DFT results

r2SCAN+rVV10 gives rhombohedral YClAt2 (#160) an effective mass of electrons of 0.65 m0. HSE03 gives a free-standing 2D crystal of PbFBr (on the lattice of PbFI) an effective mass of electrons of 0.48 m0. r2SCAN gives monoclinic Ba2La2O5 (#14) (+1.5% biaxial strain in the (001) plane, other dimensions held) (remark: doubtful) an effective mass of electrons of 0.76 m0. r2SCAN predicts that orthorhombic Ba2C3 (#58) has an effective mass of electrons of 0.87 m0. GFN1-xTB (tight binding) predicts that monoclinic SnPt3S8 (#12) (remark: doubtful) has an effective mass of electrons of 0.49 m0. r2SCAN gives orthorhombic SnPbGe4Si10 (#38) (+1.5% biaxial strain in the (010) plane) (remark: doubtful) an effective mass of electrons of 0.24 m0. r2SCAN gives Ag4HgGe2Te7 (Cc) (remark: doubtful: the gap is so narrow that the bands may be inverted) an effective mass of electrons of 0.03 m0. r2SCAN predicts that rhombohedral Ba3In4O9 (#155) has an effective mass of electrons of 0.28 m0. rVV10 gives rhombohedral SrPtBr6 (#166) (remark: doubtful) an effective mass of electrons of 0.22 m0. mBEEF predicts that cubic Kr (#225) (+3% biaxial strain in the (111) plane) has an effective mass of electrons of 0.55 m0. When unstrained Kr (solid, Fm-3m) is measured, the electron mass is 0.5 m_e (from Wannier series of methyl iodide impurity, impurity absorption spectra). r2SCAN+rVV10 predicts that monoclinic C2H8FN4O4P (#9) (-1.5% uniaxial strain along [001]) (remark: doubtful) has an effective mass of electrons of 3.27 m0. r2SCAN+rVV10 predicts that monoclinic C2H8CdN2O4Te2 (#14) (at 8 GPa) has an effective mass of electrons of 1.14 m0. AK13 gives monoclinic MgIn2SiTeSe3 (#8) an effective mass of electrons of 0.36 m0. GLLB-SC gives trigonal Zn4S2SeTe (#156) (+2% uniaxial strain along [0001], other dimensions held) an effective mass of electrons of 0.15 m0. r2SCAN gives trigonal SrSiV2O8 (#164) (remark: doubtful: the cell's symmetry or starting geometry may have kept it from a lower structure) an effective mass of electrons of 3.66 m0. LDA gives rhombohedral Zn2Ga3AlO8 (#166) an effective mass of electrons of 0.27 m0.